Formula; System; Theory; Remark; Result
gaseous Hacac; name: acetylacetone (enol); CCSD(T)//ωB97X-D3(BJ); "not checked against measurements; more diffuse functions might bind the anion more; the ion is at best metastable"; anion vertical detachment energy 0.00 eV
gaseous BCl2(NEt2); name: dichloro(diethylamino)borane; PBE0-D3(BJ)//ωB97X-D3(BJ); "not checked against measurements; the ion is at best metastable"; anion vertical detachment energy 0.70 eV
gaseous ZnEt2(SMe2); name: (dimethyl sulfide)diethylzinc; B2GP-PLYP-D3(BJ)//ωB97X-D3(BJ); "not checked against measurements; more diffuse functions might bind the anion more; the ion is at best metastable"; anion vertical detachment energy (the anion is in loosely held pieces) 0.14 eV
gaseous PtOCl; name: chlorooxoplatinum; B2GP-PLYP-D3(BJ)//ωB97X-D3(BJ); not checked against measurements; anion vertical detachment energy 3.98 eV
gaseous MnMe(CO)3; name: tricarbonyl(methyl)manganese; ωB97M-V//ωB97X-D3(BJ); "not checked against measurements; the double hybrid and the other functionals disagree"; anion vertical detachment energy 1.84 eV
gaseous MoOCl(NH2); name: amidochlorooxomolybdenum; r2SCAN-D4//ωB97X-D3(BJ); not checked against measurements; anion vertical detachment energy 1.41 eV
gaseous Co(SiCl3)(CO)2; name: dicarbonyl(trichlorosilyl)cobalt; ωB97M-V//ωB97X-D3(BJ); not checked against measurements; anion vertical detachment energy 3.27 eV
gaseous Si(iPr)F3; name: trifluoro(isopropyl)silane; r2SCAN-D4//ωB97X-D3(BJ); "not checked against measurements; the ion is at best metastable"; anion vertical detachment energy 1.68 eV